First-principles data

According to r2SCAN+rVV10, HgGeS (Cmc21, No. 36) has an E_f of -0.12 eV per atom.
At the DFT (r2SCAN) level, Sr2PbTiO6 (P21/c, No. 14) shows an E_f of -2.66 eV per atom.
At the DFT (r2SCAN) level, Ti8N7 (P4332, No. 212) shows an E_f of -1.87 eV per atom.
At the r2SCAN+rVV10 level, Ti2W (P-3m1) shows an E_f of 0.02 eV per atom.
According to DFT (r2SCAN), Re6IrB3 (P63mc) has an E_f of -0.22 eV per atom.
At the DFT (r2SCAN) level, W2OsN (P-6m2, No. 187) shows an E_f of -0.11 eV per atom.
According to DFT (r2SCAN), Ge3As4 (P-43m) has an E_f of -0.01 eV per atom.
According to DFT (r2SCAN), Mo4N3 (Imm2, No. 44) has an E_f of -0.45 eV per atom.
According to DFT (r2SCAN), AcTiO3 (Pm-3m, No. 221) has an E_f of -3.50 eV per atom.
At the r2SCAN+rVV10 level, TaZn2 (Fd-3m, No. 227) shows an E_f of -0.17 eV per atom.
At the r2SCAN+rVV10 level, CsScP2S6 (P312) shows an E_f of -1.07 eV per atom.
According to DFT (r2SCAN), lead antimonate (P3121, No. 152) has an E_f of -1.50 eV per atom.
At the r2SCAN+rVV10 level, Na2NbSe3 (C2/m, No. 12) shows an E_f of -1.14 eV per atom.
At the DFT (r2SCAN) level, Nb8V2Re4O7 (P4/mmm, No. 123) shows an E_f of -1.55 eV per atom.
At the r2SCANh level, Sc2WO6 (P21/c) shows an E_f of -3.16 eV per atom.
At the r2SCAN+D4 level, Hf3TeSe5 (P31m) shows an E_f of -1.45 eV per atom.
According to r2SCAN+rVV10, Ti2AsSe (P63/mmc, No. 194) has an E_f of -1.15 eV per atom.
According to hybrid DFT (HSE06), a-type potassium copper fluoride has an E_f of -2.32 eV per atom.
At the DFT (r2SCAN) level, Mg4GeP4 (P-43m) shows an E_f of -0.33 eV per atom.
According to DFT (r2SCAN), half-Heusler LuNiSb has an E_f of -0.96 eV per atom.
At the HSE06+D3 level, LiAl(TeO3)2 (R3, No. 146) shows an E_f of -1.73 eV per atom.
According to r2SCAN+rVV10, CaSn4Se5 (R-3m) has an E_f of -0.79 eV per atom.
At the DFT (r2SCAN) level, HgZn2BeSe4 (I-4, No. 82) shows an E_f of -0.69 eV per atom.
According to hybrid DFT (HSE06), K2Mg2(SO4)3 (P213) has an E_f of -2.03 eV per atom.